DFT results

Compound & Symmetry & System & Theory & Shortest Er–Se bond length, q = +1 [Å] & Er displacement from the ideal lattice site, charge state +1 [Å] \\
\hline
ordered Mg0.125Zn0.875Se & #216 & Er_Mg, ordered phase of the alloy & r2SCAN meta-GGA & 2.68 & 0.04 \\